{"compound": "LuPdAs", "space_group": "P6_3mc", "method": "a learned potential, Reuss's bound at 300 K, on a structure that the potential relaxed and DFT didn't", "MLIP-predicted bulk modulus (Reuss average) at room temperature [GPa]": 111.2}
{"compound": "Cu2ZnGa", "space_group": "Pnma", "method": "a learned potential, Reuss's bound at 300 K, on a structure that the potential relaxed and DFT didn't", "MLIP-predicted bulk modulus (Reuss average) at room temperature [GPa]": 107.7}
{"compound": "Li4MnZr2Br12", "space_group": "P-31m", "method": "a learned potential, Reuss's bound at 300 K, on a structure that the potential relaxed and DFT didn't", "MLIP-predicted bulk modulus (Reuss average) at room temperature [GPa]": 23.1}